DFT results

Z phase (NbCrN); MACE-MPA-0 (machine-learned potential); formation energy: -0.76 eV/atom
tetragonal Mg₂ZrCu [#123]; PBEsol; formation energy: 0.01 eV/atom
Rb3NbO4 [I-42m]; SCAN (remark: doubtful: it includes the strain energy of another functional's geometry); formation energy: -2.38 eV/atom
tetragonal Hf₃Au [#123]; r2SCAN+rVV10 (remark: doubtful: it includes the strain energy of another functional's geometry); formation energy: -0.32 eV/atom
orthorhombic SrPd₃B [#74]; HSE06; formation energy: -0.58 eV/atom
orthorhombic CaCo₂O₃ [#65]; r2SCAN; formation energy: -1.69 eV/atom
tetragonal Pd₃Al [#139]; HSE06 (remark: doubtful: it includes the strain energy of another functional's geometry); formation energy: -0.77 eV/atom
hexagonal TaNi₃Ge₂ [#194]; r2SCAN; formation energy: -0.30 eV/atom
tetragonal V₂NbCo₃ [#123]; r2SCAN (remark: doubtful: it relaxed to a cell whose proportions differ from the given one's by over 8%); formation energy: -0.14 eV/atom
tetragonal Ti₄CoZn₃ [#123]; LDA (remark: doubtful: it includes the strain energy of another functional's geometry); formation energy: -0.26 eV/atom
monoclinic ordered La₄SbTe₂Se₀.₅S₀.₅ [#12]; BEEF-vdW; formation energy: -1.63 eV/atom
monoclinic GaInO₃ [#10]; PBEsol; formation energy: -1.54 eV/atom
tetragonal UFe₄Al₈ [#139]; MACE-MPA-0 (machine-learned potential); formation energy: -0.32 eV/atom
cubic Be₄RuGe [#216]; RPA@r2SCAN; formation energy: -0.23 eV/atom
cubic LiNbCoAl [#215]; r2SCAN; formation energy: -0.13 eV/atom
C16H8F2N2Te2 [P21/c]; HSE06+D3(BJ) (remark: doubtful: it includes the strain energy of another functional's geometry); formation energy: -0.03 eV/atom
ScRu2GeSi [I4mm]; PBEsol; formation energy: -0.67 eV/atom
tetragonal LaMnSiN [#129], spin-polarized, FM; HSE06 (remark: doubtful: it includes the strain energy of another functional's geometry); formation energy: -0.73 eV/atom
rhombohedral KBrI₆ [#166]; r2SCAN (remark: doubtful: it relaxed to a cell whose proportions differ from the given one's by over 8%); formation energy: -0.66 eV/atom
hexagonal MgTi₂B₆ [#191]; PBEsol; formation energy: -0.75 eV/atom
tetragonal PdNi₃Ge₂ [#99]; mBEEF; formation energy: -0.42 eV/atom
MgTiCl6 [R-3]; SCAN (remark: doubtful: it includes the strain energy of another functional's geometry); formation energy: -1.92 eV/atom
monoclinic CdSnZn₂O₄ [#10]; PBEsol; formation energy: -1.08 eV/atom
W6PtAl [Pm-3]; BLYP (remark: doubtful: it includes the strain energy of another functional's geometry); formation energy: 0.00 eV/atom
tetragonal SrPdSn₃ [#107]; r2SCAN+rVV10+SOC; formation energy: -0.62 eV/atom
tetragonal K₂TlNbO₄ [#121]; r2SCAN; formation energy: -2.15 eV/atom
tetragonal ordered MnS₀.₅Se₀.₅ [#141]; r2SCAN (remark: not the ground state); formation energy: -0.95 eV/atom
YCuZnAl2 [I4mm]; LDA (remark: doubtful: it includes the strain energy of another functional's geometry); formation energy: -0.47 eV/atom
orthorhombic PbTa₅Ge₆ [#65]; PBEsol; formation energy: 0.08 eV/atom
LaLu3As4 [Cmmm]; HSE06 (remark: doubtful: it includes the strain energy of another functional's geometry); formation energy: -1.70 eV/atom
hexagonal Zr₃Pd₂PtIn₃ [#189]; MACE-MPA-0 (machine-learned potential); formation energy: -0.62 eV/atom
tetragonal NbW₂O₆ [#136]; mBEEF (remark: doubtful: it includes the strain energy of another functional's geometry); formation energy: -2.16 eV/atom